Task: estimate the r2SCAN result for a substitutional Ga impurity at the Si site in monoclinic V₄SiSb₂ (space group C2/c) (1 of 4 replaced).
Answer: substitution energy E_sub 1.19 eV

Task: estimate the r2SCAN result for tetragonal Au₂PtY (space group I4/mmm).
Answer: volume per atom 18.8 Å3/atom

Q: What does r2SCAN give for a substitutional Ni impurity at the Pt site in orthorhombic Zn₄AuPtLa₂ (space group Amm2) (1 of 4 replaced)?
A: The electronic DOS in a window of about ±0.4 eV centered on the Fermi energy is 0.525 states/eV per atom.

Q: What does vdW-DF-cx give for trigonal PbSnLa₂Cs₂F₁₂ (space group P3) (remark: doubtful)?
A: The hole effective mass (harmonic mean over directions) is 5.385 m_0.

Q: What does PET-OMat-S (machine-learned potential) give for neutral antisite Ni on the Mg sublattice in tetragonal In₂NiRh₄Mg (space group P4/mmm) (32-atom supercell, elemental reference states)?
A: The formation energy E_f is 1.81 eV.

Q: What does HSE06 give for Re substituting for Cu (site 1 of 2) in kesterite Cu2ZnGeS4 (space group I-4) (1 in 10)?
A: The computed max. energy gap near EF is 1.018 eV and the computed E_LUMO − E_HOMO is 0.000 eV.
As measured, undoped Cu2ZnGeS4 (kesterite, I-4) has an optical gap of 1.85 eV (powder, 298 K, direct-transition Tauc plot, synthesized with 5% sulfur excess, diffuse reflectance).

Q: What does r2SCAN+D3(BJ) give for a substitutional As impurity at the Sb site in tetragonal Ga₃Au₄La₂Sb (space group P4̄m2) (1 of 4 replaced)?
A: The electronic DOS in a window of about ±0.4 eV centered on the Fermi energy is 0.457 states/eV per atom.

Task: estimate the AM05 result for the (010) facet of monoclinic Sn₃Pd₂Ca₃ (space group C2/m) (6.9 Å thin film).
Answer: work function Φ 3.27 eV

Q: What does r2SCAN give for neutral antisite Ni on the Al sublattice in trigonal AlNiRu₂Ti₂ (space group P3m1) (36-atom host supercell)?
A: The avg. 1NN radial relaxation around the defect (+ outward, − inward) is -0.005 Å and the greatest distance moved by any host atom is 0.088 Å.

Task: estimate the HSE06 result for a substitutional S impurity at the O site (site 1 of 2) in rhombohedral TaInNi₂O₆ (space group R3) (1 of 24 replaced).
Answer: a-axis lattice constant 5.254 Å, cell parameter along the c axis 14.28 Å, mean distance between the dopant and its 4 nearest neighbours 2.300 Å and per-atom volume change ΔV/V0 2.856 %

Task: estimate the r2SCAN result for a neutral N vacancy (site 3 of 3) in Ta3W2N5 (space group P-6m2) (40-atom cell).
Answer: electronic DOS in a window of about ±0.4 eV centered on the Fermi energy 0.376 states/eV per atom

Task: estimate the HSE12s result for the (100) facet of tetragonal ordered Rb₀.₅Li₀.₅Cl (space group P4/nmm) (11.8 Å thin film) (remark: doubtful: the k-points may have missed a band edge, or a crossing of bands).
Answer: computed band gap 6.24 eV